DFT results

| compound | symmetry | system | method | net spin moment of the cell [μB] | largest spin moment on one atom [μB] |
|---|---|---|---|---|---|
| GaScO₃ | C2/c | P dopant on an O site (P_O) (next to 1 Ga and 2 Sc), 1/24 substitution | r2SCAN+D3(BJ) | 1 | 0.398 |
| chalcopyrite copper indium selenide | - | Gd dopant on an In site (Gd_In), 1/8 substitution | PBEsol | 7.022 | 6.780 |